First-principles data

r2SCAN+rVV10 run on wurtzite AlN with 4.17% Zn and 4.17% Hf on the cation sublattice, unstressed, one Al44Zn2Hf2N48 SQS, uniform polarity inversion across the flat-layer hexagonal state (remark: not checked against measurements) finished: switching barrier = 207.9 meV per formula unit, energy of the reversed state relative to the start, with the dopants left in place = 3.0 meV per formula unit, spontaneous polarization (half the charge switched along c) = 131.5 μC/cm²
r2SCAN+rVV10 on r2SCAN geometries run on AlN (space group P63mc), cleavage through a sheet of interstitial H in the (10-10) plane, wurtzite structure, 12.95 H per nm² or 2 per primitive cell of the plane, neutral cell, cut between atomic planes 1.79 Å apart, with Al and N outermost on both sides (remark: not checked against measurements; may depend on the slab's thickness; the guests' form in the crystal is probably only metastable) finished: change in the relaxed work of separation per H atom (its segregation energy from the crystal to the new surface, negative if it embrittles) = -2.21 eV, relative change in the relaxed work of separation (from the pure crystal's) = -87.5 %, relaxed work of separation (both faces together) = 0.657 J/m²
r2SCAN+rVV10//rev-vdW-DF2 run on Ir(CH2CHCHCH2)* → Ir* + CH2CHCHCH2* on the Ir(111) surface (remark: the same calculation in rev-vdW-DF2 missed its lab check) finished: activation barrier from the adsorbed reactant = 1.03 eV
harmonic transition-state theory on r2SCAN+rVV10//rev-vdW-DF2 run on H transfer from adsorbed CH3CH(CH2)O to the Si/Ti-terminated C54-TiSi2(131) surface (unit cell with a < b < c) to give CH3CH(CH)O* and H* (remark: the same calculation in rev-vdW-DF2 missed its lab check on barriers) finished: log10 of the forward rate constant in s⁻¹ (200 °C) = 3.8, log10 of the forward rate constant in s⁻¹ (300 °C) = 5.4, log10 of the forward rate constant in s⁻¹ (400 °C) = 6.6, log10 of the backward rate constant in s⁻¹ (300 °C, per site at unit coverages) = 8.0
HISS run on H interstitial in amorphous Ga2O3, site average (remark: a learned potential made the glass; not checked against measurements; some of its traps are shallow in r2SCAN, and may ionise in a larger cell) finished: energy as a hydroxyl beside two trapped electrons less that as a hydride (charge -1) = -0.03 eV
harmonic transition-state theory on rev-vdW-DF2 run on the reaction AlCpI* → AlI* + (Cp)* on Al/Ir-terminated IrAl(110) (remark: this method missed its lab check on barriers; DFT didn't follow the whole path) finished: log10 of the forward rate constant in s⁻¹ (200 °C) = 4.9, log10 of the forward rate constant in s⁻¹ (300 °C) = 6.6, log10 of the forward rate constant in s⁻¹ (400 °C) = 7.8, log10 of the backward rate constant in s⁻¹ (300 °C, per site at unit coverages) = 7.7
hybrid DFT (HSE06) run on HZO (space group Cmmm), As interstitial defect (As_i) (remark: a lower state may be missing; this method missed its lab check) finished: highest stable charge = 5 e
r2SCAN on r2SCAN+rVV10 geometries run on amorphous SiBCN with 8% H (modelled as Si28B24N54C8H10), reaction Si-N + HF → Si-F + H-N of one molecule with one Si-N bond, at the bond with the lowest transition state found (remark: barely checked against measurements; the glass is a bond-switching model; this glass's gap and easiest reactions may be those of defects; probably about 0.2 eV too low, to judge by coupled cluster on molecules; the molecule may have easier ways to react; the attacked bond doesn't fully break) finished: activation barrier (from the molecule's lowest state beside the bond) = 0.17 eV